[r2SCAN+rVV10] ScVFe₂ intermetallic (P4/mmm), (110) face, film thickness 10.3 Å (remark: doubtful: a missing or small moment may come from starting with too little spin, or none): average DOS within approximately ±0.2 eV of the Fermi level = 0.714 states/eV per atom
[HSE06] SrLa₄Ag₅ intermetallic, thin film exposing the (110) face, ~8 Å thick, outermost Ag replaced by Zn: average DOS within approximately ±0.2 eV of the Fermi level = 0.929 states/eV per atom
[LDA] VPd₅Cu₄ intermetallic (P4/mmm), (110) face, film thickness 8.5 Å: average DOS within approximately ±0.2 eV of the Fermi level = 0.605 states/eV per atom, spin polarization ratio near the Fermi energy = 28.43 %, highest spin moment of any atom = 1.863 μB
[GGA-PBEsol] CaLa₂Ni₂ intermetallic (Cmmm), (100) face, film thickness 6.2 Å: average DOS within approximately ±0.2 eV of the Fermi level = 1.069 states/eV per atom
[GGA-PBEsol] VNi2Ge (P21/m), (010) surface, 5.7 Å film: average DOS within approximately ±0.2 eV of the Fermi level = 1.078 states/eV per atom
[r²SCAN] Mg2PdSn2, (101) film, about 9 Å thick (on the ordered crystal's own axes), with Cd for the outermost Mg: average DOS within approximately ±0.2 eV of the Fermi level = 0.205 states/eV per atom
[r2SCAN+rVV10] TiSi (titanium monosilicide) (Cmmm), (010) face, film thickness 6.2 Å: average DOS within approximately ±0.2 eV of the Fermi level = 0.699 states/eV per atom
[GGA-PBEsol] CaTi₂Ir₂ intermetallic (I4/mmm), (100) face, film thickness 6.3 Å: average DOS within approximately ±0.2 eV of the Fermi level = 1.042 states/eV per atom
[HSE06] molybdenum gallium carbide Mo₂GaC (R3m), (11-20) face, film thickness 7.5 Å: average DOS within approximately ±0.2 eV of the Fermi level = 0.465 states/eV per atom
[r²SCAN] ReB2-type ruthenium diboride, (10-10) face, film thickness 10.0 Å (remark: doubtful): average DOS within approximately ±0.2 eV of the Fermi level = 0.344 states/eV per atom
[HSE06] Fe₅Ir intermetallic (Cmmm), (100) face, film thickness 4.0 Å: average DOS within approximately ±0.2 eV of the Fermi level = 0.447 states/eV per atom, spin polarization ratio near the Fermi energy = -45.17 %, highest spin moment of any atom = 3.183 μB
[HSE06] Ba2YMoO6 (Fm-3m), (110) surface, 5.9 Å film: average DOS within approximately ±0.2 eV of the Fermi level = 0.531 states/eV per atom